tetragonal Ag2 Mg1 S4 Si1 [I$\bar{4}$2m] by r2SCAN meta-GGA → high-frequency dielectric constant 5.31